With r2SCAN on r2SCAN+rVV10 geometries, we obtain for Ta-substituted 2H-MoS$_{2}$ (P63/mmc, 3.12% of Mo replaced, N_Ta = 5.8×10²⁰ cm⁻³) (bulk layered compound, periodic impurities in the neutral charge state, lattice vectors from r2SCAN+rVV10 before doping, SOC off) (remark: not checked against measurements) a depth of the Fermi level below the VBM of 0.294 eV and a distance of the Fermi level below the bottom of the conduction band of 1.291 eV.
With B3LYP-D4/C-PCM, we obtain for the third transition state in the aqueous cleavage of the Si-O bond of Si(OH)2F-OH by water (helped by H3PO4) (3 further explicit waters, etchant at 1 mol/L, associative path; at this point: H transfer) a Si–O(leaving group) distance of 1.790 Å and a magnitude of the unstable-mode frequency of 545 cm⁻¹.
Calculations on the reaction Cu(Me-amd)* → Cu* + Me-amd* on Al-terminated θ-CuAl2(001) precovered with 21.9 Cu per nm² (1.46 nm² cell, Me-amd: N,N'-dimethylacetamidinate) with RPBE//rev-vdW-DF2 (remark: the layer has a lower arrangement that the search missed; the barrier may be too high, as the path starts above the reactants' lowest state; the surface itself rearranges; counts from the reactant's rearranged layer; the top may be too high, as its layer is in a higher form than the reactant's; the layer is metastable; the clean surface was searched harder than the layer; the clean surface's value is doubtful) yield a change in transition-state energy from the clean surface, with both energies relative to the gas of 0.95 eV.
Calculations on an O atom (bonded to 2 In and 2 Ga; 3.28 Å from the defect) at an O vacancy (charge +2; the missing O was bonded to 3 Ga; nearest metals Ga at 1.9 Å, Ga at 1.9 Å, Ga at 2.0 Å, Ga at 3.5 Å and Ga at 3.6 Å) in In-Ga-O in the amorphous phase (In:Ga at. ratio 1:5) with LAK on r2SCAN geometries (remark: such values missed their lab check; a learned potential made the glass) yield a ¹⁷O quadrupolar coupling constant C_Q of 1.12 MHz.
With HSE06 ΔSCF on r2SCAN geometries, we obtain for the O–O complex ($\mathrm{O_{i}}$–$\mathrm{O_{i}}$) in A-type La$_{2}$O$_{3}$ (charge -2, on the O site with 6 La at 2.73 Å, atom: O with 6 La at 2.50 to 2.62 Å and 8 O at 2.65 to 3.10 Å, part of the defect) (remark: such values missed their lab check) an O 1s BE shift referenced to the mean over O sites in the pristine host of -1.25 eV.
Calculations on La diffusion by exchange with a vacancy in TiC (space group Fm$\bar{3}$m, No. 225) (substitutional on the Ti site, paired with V_Ti) with DFT (r2SCAN) (remark: not checked against measurements) yield a solute–vacancy binding energy (positive = attractive) of 3.57 eV.
Calculations on Al(C$_{2}$H$_{5}$)$_{3}$Cl* → Al(C$_{2}$H$_{5}$)$_{3}$* + Cl* on D0₂₃-ZrAl$_{3}$(110), Al-terminated with rev-vdW-DF2 (remark: this method puts whole depositions too far uphill) yield a ΔE$_{rxn}$ (species adsorbed separately) of -0.49 eV.
Calculations on IrCl(CO)$_{3}$* ⟶ Ir(CO)$_{3}$* + Cl* on a 10.2 nm⁻² H-precovered, Si-terminated IrSi(011) surface (b < a < c) (1.57 nm² surface supercell) with harmonic transition-state theory on rev-vdW-DF2 (remark: this method missed its lab check on clean surfaces' barriers; the layer rearranges into a higher form than its reference, and a lower one may exist; may be too fast, as any rise to the separated fragments isn't counted) yield a log10(k$_{f}$/s⁻¹) at 200 °C of 6.2, a log10(k$_{f}$/s⁻¹) at 300 °C of 7.1 and a log10(k$_{f}$/s⁻¹) at 400 °C of 7.6.
With r2SCAN+rVV10//rev-vdW-DF2, we obtain for COOH on (CH$_{3}$)$_{3}$CN-precovered Mo(321) (3.0 (CH$_{3}$)$_{3}$CN/nm²) (1.67 nm² surface supercell) (remark: the same calculation in rev-vdW-DF2 missed its lab check on clean surfaces; the layer rearranges into a lower form than its reference; the search may have missed a lower arrangement of the layer) a ΔE$_{form}$ with H$_{2}$O, CH$_{4}$ and H$_{2}$ gases as the energy reference of 0.74 eV.
Calculations on the reaction H2O(g) → O(surface) + H2(g) on bare GaAs(110) following oxygen adsorption, 2.2 × 10¹⁴ cm⁻² O added (surface unit cell of 1.35 nm²) with RPBE//r2SCAN+rVV10 (remark: r2SCAN+rVV10 missed its lab check on metals; a rebuilt layer, which a real surface needn't reach) yield an avg. reaction energy, zero to current coverage of 0.17 eV.
With PW6B95-D3(BJ)//ωB97X-D3(BJ), we obtain for the gas-phase ligand exchange CoCl2 + SiH(CH3)3 → CoHCl + SiCl(CH3)3 (remark: not checked against measurements) a reaction enthalpy ΔH$_{r}$ (298 K) of 43.8 kJ/mol.
With r2SCAN+rVV10, we obtain for polar orthorhombic (Pca21) HfO2 with Ga on 9.38% of the cation sites and V on 9.38% of the cation sites (stress-free, one quasi-random Hf26Ga3V3O64 cell, single domain, axis 1 the long one and 3 along the polarization as counted from fluorite) (remark: not checked against measurements) a stress-form piezoelectric constant (e31) of -3.37 C/m², a stress-form piezoelectric constant (e32) of -1.99 C/m², a stress-form piezoelectric constant (e15) of -0.67 C/m² and a stress-form piezoelectric constant (e24) of 0.62 C/m².
Calculations on a P vacancy near the interface of Al2O3 on In-terminated InP(001) (1.9 Å into the InP from interface 2, the lower cation-terminated (001) face of InP against Al2O3, at a site bonded to 4 In) with HISS (remark: one site in one model; the same calculation in HSE06 missed its lab check) yield a Hubbard U of the defect level, U_eff, with q = -2 as the middle charge state of -0.08 eV.
Calculations on a freestanding nanosheet of polar Pmn2_1-phase HfO$_{2}$ with (010) faces and 6 cation layers (indexed in a 3.4 × 5.1 × 3.8 Å basis, double-sided H$_{2}$O adsorption, 1 per side per 26 Å² cell) with LDA on r2SCAN+rVV10 geometries (remark: not checked against measurements; sensitive to the arrangement of H) yield an absolute difference in E$_{vac}$ between the top and bottom surfaces of 0.01 eV.
With r2SCAN on r2SCAN+rVV10 geometries, we obtain for a C atom (bonded to O and 2 C, and to N of the surface) of intact adsorbed hexafluoroacetylacetone (enol) on amorphous Si$_{2}$N$_{2}$O slab with 1.7 NH$_{2}$/nm², 3.4 OH/nm² and 3.4 NH/nm² on its surface (areal coverage of 0.85 per square nanometer) (remark: one small patch, and a learned potential made the glass; the surface is metastable, as it has a lower form; at best metastable, as a reacted form is lower) a ground-state partial charge on C from Bader analysis of 0.89 e, a final-state partial charge on C from Bader analysis, including the charge of the core hole of -0.21 e and an extra electrons in the adsorbate's Bader volumes with the core hole relative to the ground state (overestimate of charge transfer) of 0.55.
Calculations on thermal ALD of Ni$_{2}$Al$_{3}$ on Al-terminated Ni$_{2}$Al$_{3}$(10$\bar{1}$1) using Ni(Me-amd)2 followed by AlI$_{3}$ and then H$_{2}$ (doses: 10 Pa for 2 s then 100 Pa for 10 s then 100 Pa for 10 s, with 5 s purges, Me-amd: N,N'-dimethylacetamidinate) with a mean-field microkinetic model on r2SCAN+rVV10//rev-vdW-DF2 (worse than guessing on published processes) (remark: this model missed its lab check; growth from the precursor alone may be false; the precursor already loosens a ligand as it lands; the model has no sink for the precursor's carbon, so any that stays limits growth; saturation is unsure, as dense layers rebuild the surface; no growth of Ni2Al3, with solid C favoured; that may be false, as this functional puts deposition too far uphill) yield a net per-cycle Al growth at 200 °C of 0.00 atoms/nm² and a net per-cycle Ni growth at 200 °C of 0.00 atoms/nm².
With r2SCAN on r2SCAN+rVV10 geometries, we obtain for a surface Ti atom (bonded to 5 N, and to Si of the adsorbate; 0.1 Å below the adsorbate-free surface's top heavy atom; one of 2 alike) beside the adsorbed product of the step SiCl3* → SiCl2* + Cl* (earlier: Si2Cl6 dissociates at its bond to SiCl3; SiCl3 = trichlorosilyl) on bare (100) face of TiN (areal coverage of 0.86 per square nanometer) (remark: the program warned about the relaxation's electronic state; the product may have lower forms) a ground-state partial charge on Ti from Bader analysis of 1.76 e, a final-state partial charge on Ti from Bader analysis, including the charge of the core hole of 1.38 e and a range (max − min) of Ti 2p3/2 shifts over like atoms in the initial-state approximation of 0.10 eV.
With BEEF-vdW on rev-vdW-DF2 geometries, we obtain for an ordered monolayer of the phosphonic acid C7H9O3P (R-PO(OH)2 → RPO3H* + H*, R = benzyl, H* on a surface anion) on uncoated rutile-phase SnO$_{2}$(110) (remark: this kind of calculation missed its lab check; sensitive to the slab's thickness; at one density or more, not every molecule is bonded to the surface; at one density or more, a proton has passed between the heads, so the equation gives their average form; at one density or more, protons moved, so the layer isn't quite the equation's product) a coverage Γ of lowest E per molecule (tested at 2.33, 3.11 and 4.66) of 2.33 molecules/nm².
Calculations on a bilayer of BiTeBr (Te-Bi-Br from the bottom) on BiTeBr (Br-Bi-Te from the bottom) midway between AcB CaB and AcB AbC stacking (stacking listed bottom to top, anions in uppercase) with DFT-LDA (remark: not checked against measurements) yield an energy relative to AcB CaB stacking of 31.73 meV per unit cell and a distance from the top atomic plane of the lower layer to the bottom atomic plane of the upper layer of 3.113 Å.
Calculations on the reaction Mn(CF3COO)* + Cl* → Mn vacancy + MnCl(CF3COO)(g) at a top Mn atom (originally bonded to 5 Cl) on MnCl2(10-14) (1.58 nm² cell) with ωB97M-V//r2SCAN+rVV10 (remark: not checked against measurements) yield a ΔE$_{des}$ of the etch product of 3.15 eV.
With DFT (r2SCAN), we obtain for the H–Zr complex ($\mathrm{H_{i}}$–$\mathrm{Zr_{Si}}$) in alpha-quartz SiO$_{2}$ (space group P3$_{2}$21, No. 154) (total magnetic moment 1 μB for q = 0 and 0 μB for q = -1, metastable configuration at q = 0) (remark: one charge is never the lowest (negative U)) a total mass-weighted distortion ΔQ (0/-1) of 3.93 amu^½ Å and a ΔR$_{max}$ between charge states 0 and -1 of 0.94 Å.
With hybrid DFT (HSE06), we obtain for nitrogen vacancy near the HfO$_{2}$/GaN(0001) interface (3.5 Å into GaN from interface 2, N-face GaN (000$\bar{1}$) / HfO$_{2}$, 4-fold Ga coordination) (remark: one site in one model; one charge is only metastable; this method missed its lab check) a defect transition level (+1/0) above E$_{V}$ of GaN of 3.27 eV, a CTL (+1/0) depth below the GaN CBM of -0.06 eV, a +1/0 trap level above the valence band edge of amorphous HfO$_{2}$ of 3.92 eV and a trap level (+1/0) below E$_{C}$ of a-HfO$_{2}$ of 1.64 eV.
Calculations on a Co-for-Mg substitution in MgO (space group Fm$\bar{3}$m, No. 225) (charge +1, atom: Mg with 6 O at 2.08 to 2.25 Å, 4.2 Å from the defect) with PBEsol ΔSCF on r2SCAN geometries (remark: such values missed their lab check, which had only other elements; the ground state's spin is unsure; the frozen core may make Mg's shifts 10 to 20% too large) yield a binding-energy shift of the Mg 2p photoemission peak from its position in the defect-free material of 0.46 eV.
With hybrid DFT (HSE06), we obtain for P vacancy near the pseudomorphic In$_{0.5}$Ga$_{0.5}$P/GaAs(001) interface (distance into In$_{0.5}$Ga$_{0.5}$P from interface 1: 6.3 Å, first coordination shell of 2 Ga and 2 In) (remark: one site in one model; a metastable level; this method missed its lab check; includes rebonding) an ε$_{vert}$(0→-1) − E$_{VBM}$(GaAs) of 1.36 eV, an energy gained by relaxing the defect in charge state -1 from the geometry of charge state 0 of 0.53 eV, an ε$_{vert}$(-1→0) − E$_{VBM}$(GaAs) of 0.19 eV, an energy gained by relaxing the defect in charge state 0 from the geometry of charge state -1 of 0.64 eV and a mass-weighted distortion ΔQ (0/-1) of 11.0 amu^½ Å.